Formula, Space group, System, Method, Remark, Result, experiment
cuprite Cu2O, -, -, hybrid DFT (HSE06), -, calculated largest spacing between adjacent energy levels near the Fermi level 2.082 eV; calculated E_LUMO − E_HOMO 2.082 eV, band gap 2.1 eV (298 K)
BAl2As2Sb, "Imm2, No. 44", "(100) surface plane, 3.9 Å slab", TPSS, -, calculated band-gap energy 1.67 eV, -
ordered FeTe0.5S1.5, "Pm, No. 6", -, DFT (PBE), doubtful: it includes the strain energy of another functional's geometry, ΔE_mix vs. Pnnm FeTe2 and Pnnm FeS2 88.41 meV atom⁻¹, -
ordered Mg0.25Cd0.75, "Pm-3m, No. 221", "(111) surface plane, 5.1 Å slab", PBE+D3(BJ), doubtful: it includes the strain energy of another functional's geometry, specific surface energy 0.67 J m-2, -
HfTiN, Cmmm, -, SevenNet-l3i5 (machine-learned potential), -, formation energy from the elements -1.30 eV per atom, -
In3GaAl2As6, "Pm, No. 6", -, PBE+D3, doubtful: it includes the strain energy of another functional's geometry, formation energy from the elements -0.32 eV per atom, -
MnCo, "P4/mmm, No. 123", -, DFT (PBE), -, DOS within ~0.4 eV of E_F 1.363 states/eV per atom; near-E_F spin polarization 27.21 %; maximum spin magnetic moment on a single atom 1.045 Bohr magnetons, -
SnPb3I8, "P-3m1, No. 164", -, PBE+D3(BJ), -, formation energy from the elements -0.91 eV per atom, -
InGaAl3B3N8, "Pm, No. 6", -, WC, doubtful: it includes the strain energy of another functional's geometry, formation energy from the elements -0.86 eV per atom, -
Al3InGaAs5, "Pm, No. 6", -, DFT (PBE), doubtful: it includes the strain energy of another functional's geometry, formation energy from the elements -0.38 eV per atom, -
CdPbSSe, "R3m, No. 160", "(11-20) surface plane, 6.1 Å slab", DFT (PBEsol), -, average nearest-neighbour interatomic distance 2.596 Å; z_max − z_min of the slab's atomic positions 4.857 Å; shortest interatomic distance d_min 2.480 Å, -
Li5CuNb2S8, "P1, No. 1", pair in the close arrangement, hybrid DFT (HSE06), -, calculated largest spacing between adjacent energy levels near the Fermi level 3.180 eV; calculated E_LUMO − E_HOMO 3.180 eV, -